Ia-3 Lu2O3(110) on Ia-3 Gd2O3(110) by r2SCAN+rVV10 with HSE06 band edges (remark: 4f levels left out) → valence band step from Gd2O3 to Lu2O3 -0.01 eV, conduction band step from Gd2O3 to Lu2O3 0.31 eV
Pb3O4(100) on Mg2Sn(110) by r2SCAN+rVV10 with HSE06 band edges → valence band step from Mg2Sn to Pb3O4 -2.05 eV, conduction band step from Mg2Sn to Pb3O4 -0.35 eV
ZnSnAs2(110) on InGaP2(112) [zincblende (110)], fit 3 by HSE06 (remark: not checked against measurements) → valence band step from InGaP2 to ZnSnAs2 0.48 eV, conduction band step from InGaP2 to ZnSnAs2 -0.65 eV
MgS(100) on AlInAs2(001) [zincblende (100)] by r2SCAN+rVV10 with HSE06 band edges → valence band step from AlInAs2 to MgS -1.65 eV, conduction band step from AlInAs2 to MgS 0.79 eV
Pm-3m BaZrO3(110) on Fd-3m Mg2GeO4(110) by r2SCAN+rVV10 with HSE06 band edges → valence band step from Mg2GeO4 to BaZrO3 0.37 eV, conduction band step from Mg2GeO4 to BaZrO3 -0.20 eV
Ta3N5(001) on trigonal La2O3(0001) by r2SCAN+rVV10 with HSE06 band edges → valence band step from La2O3 to Ta3N5 1.10 eV, conduction band step from La2O3 to Ta3N5 -1.94 eV
AgAlS2(103) on AgGaS2(103), fit 4 by r2SCAN+rVV10 (remark: not checked against measurements) → valence band step from AgGaS2 to AgAlS2 -0.30 eV, conduction band step from AgGaS2 to AgAlS2 0.64 eV
ScNbO4(110) on Ca2Ta2O7(110) by r2SCAN+rVV10 with HSE06 band edges → valence band step from Ca2Ta2O7 to ScNbO4 -1.34 eV, conduction band step from Ca2Ta2O7 to ScNbO4 0.09 eV
Ba3Nb2O8(0001) on CaCO3(0001) by r2SCAN+rVV10 with HSE06 band edges → valence band step from CaCO3 to Ba3Nb2O8 -0.27 eV, conduction band step from CaCO3 to Ba3Nb2O8 -1.21 eV
TlCl(110) on BeSe(110) by r2SCAN+rVV10 with HSE06 band edges → valence band step from BeSe to TlCl -1.50 eV, conduction band step from BeSe to TlCl -2.57 eV
rhombohedral MoS2(0001) on SrIn2O4(100) by r2SCAN+rVV10 with HSE06 band edges → valence band step from SrIn2O4 to MoS2 0.87 eV, conduction band step from SrIn2O4 to MoS2 -1.21 eV
TeO3(01-12) on Si2N2O(110) by r2SCAN+rVV10 with HSE06 band edges → valence band step from Si2N2O to TeO3 -0.41 eV, conduction band step from Si2N2O to TeO3 -3.91 eV
ZnAl2S4(111) on MoO3(100) by r2SCAN+rVV10 with HSE06 band edges → valence band step from MoO3 to ZnAl2S4 2.30 eV, conduction band step from MoO3 to ZnAl2S4 2.51 eV
ferroelectric orthorhombic HfO2(100) on MgTi2O5(110) by r2SCAN+rVV10 with HSE06 band edges → valence band step from MgTi2O5 to HfO2 0.02 eV, conduction band step from MgTi2O5 to HfO2 1.61 eV
F-43m AlSb(110) on F-43m GaSb(110) by r2SCAN+rVV10 with HSE06 band edges → valence band step from GaSb to AlSb -0.49 eV [lab value: the interface of GaSb with AlSb: valence band offset 0.4 eV (in size)]
I-42d CuAlTe2(110) on I-42d CdSnAs2(110) by HSE06 (remark: not checked against measurements) → valence band step from CdSnAs2 to CuAlTe2 -0.06 eV, conduction band step from CdSnAs2 to CuAlTe2 1.87 eV